Q: What does DFT (PBEsol) give for V$_{Sb}$ (q = 0) (next to 1 B and 3 Ga) in GaBSb$_{2}$ (space group R3m) (28-atom supercell)?
A: The average DOS within approximately ±0.4 eV of the Fermi level is 0.183 states/eV per atom.

Q: What does r2SCAN meta-GGA give for Sn$_{Mg}$ (q = 0) in Mg$_{3}$Sn (space group Pm$\bar{3}$m) (32-atom supercell) (remark: doubtful)?
A: The average DOS within approximately ±0.4 eV of the Fermi level is 0.373 states/eV per atom.